Calculated properties

| formula | system | theory | remark | result |
|---|---|---|---|---|
| free-standing (101) slab of tetragonal (P42/nmc) ZrO2 with 5 cation layers | bare surfaces, 2 × 1 lateral supercell, indices for lattice parameters 3.6, 3.6 and 5.2 Å | r2SCAN+rVV10 | not checked against measurements | mean cation Bader charge in cation layer 1 (counted from the surface, mean of both faces) 2.67 e; mean cation Bader charge in cation layer 2 (counted from the surface, mean of both faces) 2.69 e; mean cation Bader charge in cation layer 3 (counted from the surface, mean of both faces) 2.69 e |
| free-standing (001) slab of tetragonal (P42/nmc) HfO2 with 4 cation layers | indexed with a = 3.6 Å, b = 3.6 Å, c = 5.2 Å, 2 × (O → 2 F) per 25 Å² surface cell on each side | r2SCAN+rVV10 | not checked against measurements; the film left that phase as it relaxed, and what it became depends on the search | mean cation Bader charge in cation layer 1 (counted from the surface, mean of both faces) 2.78 e; mean cation Bader charge in cation layer 2 (counted from the surface, mean of both faces) 2.67 e |
| freestanding Hf0.5Zr0.5O2 membrane with (101) faces and 8 cation layers, derived from the polar oIII polymorph (Pca2_1) | polar axis c, Hf and Zr in alternate planes, at -1.5% biaxial strain, with 1 × (OH⁻ added on the positive face and H⁺ added on the negative face) per 36 Å² cell | r2SCAN+rVV10 | not checked against measurements | mean cation Bader charge in cation layer 1 (counted from the polarization's positive face) 2.60 e; mean cation Bader charge in cation layer 2 (counted from the polarization's positive face) 2.65 e; mean cation Bader charge in cation layer 3 (counted from the polarization's positive face) 2.67 e; mean cation Bader charge in cation layer 4 (counted from the polarization's positive face) 2.67 e; mean cation Bader charge in cation layer 5 (counted from the polarization's positive face) 2.67 e; mean cation Bader charge in cation layer 6 (counted from the polarization's positive face) 2.67 e |